{"formula": "bare GaN(10-10)", "case": "band of the symmetric C-H stretch of CH3 bonded to Si (the lower in wavenumber of 2 such; one mode per cell) at the reacting site after the step SiMe3(NMe2) → SiMe3* + NMe2*, 1.0 nm² cell", "xc": "PBEsol", "remark": "the product may have lower forms", "mean length of the stretching bonds [Å]": 1.110}
{"formula": "amorphous In-Zn-O with In:Zn = 1:5", "case": "Zn atom (bonded to 4 O at 1.92 to 2.07 Å), defect-free, quenched sample 3", "xc": "r2SCAN", "remark": "such values missed their lab check; a learned potential made the glass", "quadrupole coupling C_Q of ⁶⁷Zn [MHz]": 22.0, "field-gradient asymmetry η": 0.42}
{"formula": "β-Si3N4(0001) with surface densities of 6.0 nm⁻² for NH2 and 6.0 nm⁻² for NH", "case": "band of the symmetric C-H stretch of CH3 bonded to C (2 modes per cell) at the reacting site after the step Ru(dmbd)(CO)3 → Ru(dmbd)(CO)2* + CO (dmbd = 2,3-dimethylbutadiene), 1.5 nm² cell", "xc": "r2SCAN+rVV10", "remark": "such values missed their lab check in r2SCAN+rVV10; the product may have lower forms", "harmonic wavenumber (intensity-weighted mean) [cm-1]": 3004, "anharmonic wavenumber (Morse estimate) [cm-1]": 2875, "harmonic wavenumber with D in place of H [cm-1]": 2163}
{"formula": "HfO2", "sg": "Pca21", "case": "pair made of carbon on the oxygen site and hydrogen at an interstitial site, charge +3, at a 3-fold site of O, C1 symmetry, local vibrational mode: the 2nd highest of 5, a bend or wag of H across its bond to C", "xc": "r2SCAN", "share of the mode's kinetic energy (on the defect's H)": 0.94, "share of the mode's kinetic energy (on the defect's C)": 0.02, "share of the mode's kinetic energy (on an O 1.44 Å from the defect's C)": 0.02}
{"formula": "gas-phase ligand exchange Cu(dmap)2 + AlCl3 → Cu(dmap)Cl + Al(dmap)Cl2", "case": "dmap: 1-dimethylamino-2-propoxide", "xc": "PBE0-D3(BJ)//ωB97X-D3(BJ)", "remark": "not checked against measurements", "reaction enthalpy at 298 K [kJ/mol]": -127.1}
{"formula": "diamond-cubic Ge", "sg": "Fd-3m", "case": "gallium-vacancy complex, at the measured lattice, charge -1, atom: Ge with 3 Ge at 2.51 Å, 2.0 Å from the defect", "xc": "r2SCAN", "remark": "the ground state's spin is unsure", "Bader charge of Ge (ground state) [e]": 0.00, "change in the Bader charge of Ge (from the perfect crystal) [e]": 0.00}
{"formula": "hydroxylated anatase TiO2(001) with 4.7 terminal OH/nm²", "case": "reaction O-H* + Ti(OMe)4 → O-Ti(OMe)3* + MeOH (first ligand exchange), 1.28 nm² cell", "xc": "r2SCAN+rVV10", "remark": "this method missed its lab check on barriers; a higher saddle may lie on the way", "activation barrier (from the adsorbed state) [eV]": 0.88, "transition-state energy (relative to the separated reactants) [eV]": -1.46, "reverse barrier (from the adsorbed products) [eV]": 0.10, "overall barrier (largest rise from any state to a later one, desorption included) [eV]": 1.21}
{"formula": "Mg_W in a-WSi2", "case": "mean over sites", "xc": "RPBE on r2SCAN geometries", "remark": "not checked against measurements; a learned potential made the glass; other atoms move most in some hops; sites were chosen for an easy hop of the host's atom", "barrier to hop into a neighbouring W vacancy [eV]": 0.73}